DFT results

Q: What does LDA give for ordered InGa<sub>0.5</sub>Al<sub>0.5</sub>O<sub>3</sub> [Cm] (biaxial ε<sub>∥</sub> = +1%, (001) plane)?
A: The hole mass (harmonic mean over directions) is 3.075 m_e.